Calculated properties

compound & space group & case & functional & remark & result \\
\hline
Zr$_{5}$RuSb$_{3}$ & P6$_{3}$/mcm & neutral Ru antisite on the Zr site (7-fold site), simulation box of 36 atoms & r²SCAN & - & near-Fermi-level density of states (DOS, window half-width ≈ 0.4 eV) 0.614 states/eV per atom \\
Rb$_{4}$PbBr$_{6}$ & R$\bar{3}$c & substitutional In on the Pb site, on 1 of 4 sublattice sites & LDA & doubtful: it includes the strain energy of another functional's geometry & substitutional energy 0.64 eV \\
MgV4GaC2 & P-6m2 & (11-20) surface, 5.8 Å film & r²SCAN & - & surface energy 2.64 J/m^2 \\
D019 Ni$_{3}$Sn(10$\bar{1}$0) & - & 13.6 Å thick & r²SCAN & - & E$_{vac}$ − E$_{F}$ 4.48 eV \\
Ba$_{2}$Si$_{3}$ & Cmcm & - & r²SCAN & - & mass density 4.345 g cm⁻³; mean distance to the closest neighbouring atom 2.818 Å; length of lattice vector a 5.114 Å; lattice parameter b 26.24 Å; unit cell dimension c 4.088 Å; mean bond length at the Ba site for 7-fold coordination 3.463 Å \\
Zr$_{4}$FeNiAs$_{2}$ & Pm & - & GGA-PBEsol & - & mean atomic volume 17.2 A^3/atom \\
GaAl4P4As & Cm & (010) surface, 3.9 Å film & r²SCAN & - & surface energy 0.77 J/m^2 \\
rhombohedral perovskite LaAlO$_{3}$ & - & substitutional Pd on the Al site, on 1 of 8 sublattice sites & r2SCAN+rVV10 & - & substitutional energy 8.87 eV \\